RuCoAl₂ (P4/mmm), (110) face, 4.1 Å film by PBEsol -> work function φ 4.8 eV
RuRh (R-3m), (11-20) surface, 8.0 Å film by PBE -> work function φ 4.1 eV
W₂Mo (Fmmm), (010) face, 6.7 Å film by PBEsol -> work function φ 4.9 eV
ordered CoGe₀.₅Si₀.₅ (P2₁), (001) face, 13.5 Å film by PBE -> work function φ 4.5 eV